At the PBEsol level, the O_i^× defect in F6FeGaRb (P312, #149) (27-atom simulation cell, with respect to the elemental phases) shows an E_form of -1.49 eV.
According to HSE06, the (001) surface plane of Cl4SrZn (I4_1/a, #88) (3.6 Å thick layer) has a calculated Eg^dir of 6.061 eV.
At the SevenNet-0 (machine-learned potential) level, the Bi_Nb defect in NbReS4 (P-1, #2) (1 in every 6 substituted) (remark: doubtful: it includes the strain energy of another functional's geometry) shows an energy of substitution of 3.32 eV.
According to r²SCAN, MnNi2 (I4_1/amd, #141) has a volume of 11.5 Å³ per atom.
At the r²SCAN level, a neutral O interstitial in MgAu6In (P-6m2) (24-atom cell) shows a D(E) averaged from about 0.4 eV below to about 0.4 eV above EF of 0.272 states/eV per atom.
According to PBEsol, LiLuF4 (I41/a) has a volume of 11.4 Å³ per atom.
According to r2SCAN+SOC, a neutral Ga vacancy in Sc2Ga2Al (P4/mbm) (30-atom cell) has a D(E) averaged from about 0.4 eV below to about 0.4 eV above EF of 0.445 states/eV per atom.
According to SCAN+rVV10, the (100) surface plane of CrB-type BV (Cmcm, #63) (7.5 Å thick layer) has a vacuum work function of 4.26 eV.